compound & space group & system & theory & result \\
\hline
RhAuSn$_{2}$ & No. 164 & - & PBEsol & basal-plane ρλ 8.283 10⁻¹⁶ Ω m²; (ρλ)_c 18.51 10⁻¹⁶ Ω m²; ν$_{H}$ 0.358; aggregate compressional wave velocity V$_{P}$ 3.980 km s⁻¹; polycrystalline shear wave velocity 1.869 km s⁻¹; elastic Debye temperature θ$_{D}$ 229.6 K \\
fcc gold & - & +3% uniaxial strain along [001], other dimensions held & r2SCAN+SOC & basal-plane ρλ 8.670 10⁻¹⁶ Ω m²; (ρλ)_c 8.582 10⁻¹⁶ Ω m²; E$_{strain}$ 7.077 meV per atom; σ$_{uniaxial}$ (tensile > 0) 4.657 GPa \\
AlYSn$_{2}$ & No. 139 & on the lattice of MgYSn2 & PBEsol & basal-plane ρλ 12.37 10⁻¹⁶ Ω m²; (ρλ)_c 17.70 10⁻¹⁶ Ω m² \\
Pt$_{2}$Cu & No. 139 & - & r²SCAN & basal-plane ρλ 5.272 10⁻¹⁶ Ω m²; (ρλ)_c 7.938 10⁻¹⁶ Ω m² \\
TiGaSb & No. 129 & - & PBEsol & basal-plane ρλ 9.897 10⁻¹⁶ Ω m²; (ρλ)_c 13.67 10⁻¹⁶ Ω m²; ν$_{H}$ 0.269; aggregate compressional wave velocity V$_{P}$ 4.912 km s⁻¹; polycrystalline shear wave velocity 2.761 km s⁻¹; elastic Debye temperature θ$_{D}$ 344.7 K \\
TaZn$_{3}$ & No. 187 & on the lattice of TaAu3 & r²SCAN & basal-plane ρλ 10.02 10⁻¹⁶ Ω m²; (ρλ)_c 25.31 10⁻¹⁶ Ω m² \\
MgScTi & No. 156 & on the lattice of MgScZr & optPBE-vdW & basal-plane ρλ 18.28 10⁻¹⁶ Ω m²; (ρλ)_c 36.84 10⁻¹⁶ Ω m² \\
La3AlO & P4/mmm & - & PBEsol & basal-plane ρλ 11.21 10⁻¹⁶ Ω m²; (ρλ)_c 17.11 10⁻¹⁶ Ω m²; ν$_{H}$ 0.346; aggregate compressional wave velocity V$_{P}$ 3.821 km s⁻¹; polycrystalline shear wave velocity 1.854 km s⁻¹; elastic Debye temperature θ$_{D}$ 215.6 K \\
InRh2Si & P4/mmm & on the lattice of MgRh2Si & PBEsol & basal-plane ρλ 12.28 10⁻¹⁶ Ω m²; (ρλ)_c 11.40 10⁻¹⁶ Ω m² \\
V2GaN & R-3m & - & PBEsol & basal-plane ρλ 7.484 10⁻¹⁶ Ω m²; (ρλ)_c 6.768 10⁻¹⁶ Ω m² \\
Zr$_{2}$InMg & No. 123 & - & r²SCAN & basal-plane ρλ 10.19 10⁻¹⁶ Ω m²; (ρλ)_c 26.09 10⁻¹⁶ Ω m² \\
hcp Hf & P63/mmc & - & TPSS & basal-plane ρλ 15.18 10⁻¹⁶ Ω m²; (ρλ)_c 11.49 10⁻¹⁶ Ω m² \\
Ta$_{2}$MoLi & No. 123 & - & r²SCAN & basal-plane ρλ 8.110 10⁻¹⁶ Ω m²; (ρλ)_c 10.78 10⁻¹⁶ Ω m² \\
BaAuSi & No. 187 & - & PBEsol & basal-plane ρλ 11.78 10⁻¹⁶ Ω m²; (ρλ)_c 59.23 10⁻¹⁶ Ω m² \\
TaZn$_{2}$Si & No. 123 & - & r²SCAN & basal-plane ρλ 7.370 10⁻¹⁶ Ω m²; (ρλ)_c 10.52 10⁻¹⁶ Ω m² \\
VTa$_{2}$W$_{3}$ & No. 123 & - & PBEsol & basal-plane ρλ 5.971 10⁻¹⁶ Ω m²; (ρλ)_c 7.394 10⁻¹⁶ Ω m²; ν$_{H}$ 0.372; aggregate compressional wave velocity V$_{P}$ 4.609 km s⁻¹; polycrystalline shear wave velocity 2.078 km s⁻¹; elastic Debye temperature θ$_{D}$ 278.2 K \\
Au3Al & P-6m2 & - & r²SCAN & basal-plane ρλ 15.56 10⁻¹⁶ Ω m²; (ρλ)_c 15.70 10⁻¹⁶ Ω m² \\
RhCu$_{2}$Al & No. 123 & - & r²SCAN & basal-plane ρλ 10.29 10⁻¹⁶ Ω m²; (ρλ)_c 26.93 10⁻¹⁶ Ω m² \\
RuPt2AgAl2 & P-4m2 & - & PBEsol & basal-plane ρλ 14.66 10⁻¹⁶ Ω m²; (ρλ)_c 37.74 10⁻¹⁶ Ω m²; ν$_{H}$ 0.422; aggregate compressional wave velocity V$_{P}$ 4.295 km s⁻¹; polycrystalline shear wave velocity 1.578 km s⁻¹; elastic Debye temperature θ$_{D}$ 206.3 K \\
AuIn & No. 194 & - & r²SCAN & basal-plane ρλ 9.390 10⁻¹⁶ Ω m²; (ρλ)_c 9.445 10⁻¹⁶ Ω m² \\
RuCoGa$_{2}$ & No. 123 & - & r²SCAN & basal-plane ρλ 11.18 10⁻¹⁶ Ω m²; (ρλ)_c 10.89 10⁻¹⁶ Ω m² \\
trigonal dititanium carbide & No. 166 & - & PBEsol & basal-plane ρλ 10.67 10⁻¹⁶ Ω m²; (ρλ)_c 19.81 10⁻¹⁶ Ω m²; structural energy difference relative to the Fd$\bar{3}$m form 10.85 meV per atom \\
rock salt zirconium mononitride & - & +1.5% biaxial strain in the (111) plane & r2SCAN+D3(BJ) & basal-plane ρλ 6.763 10⁻¹⁶ Ω m²; (ρλ)_c 6.822 10⁻¹⁶ Ω m²; E$_{strain}$ 7.260 meV per atom; average in-plane stress (tensile positive) 6.507 GPa \\
LaScAs & No. 129 & - & PBEsol & basal-plane ρλ 12.76 10⁻¹⁶ Ω m²; (ρλ)_c 29.46 10⁻¹⁶ Ω m²; ν$_{H}$ 0.308; aggregate compressional wave velocity V$_{P}$ 4.330 km s⁻¹; polycrystalline shear wave velocity 2.281 km s⁻¹; elastic Debye temperature θ$_{D}$ 263.5 K \\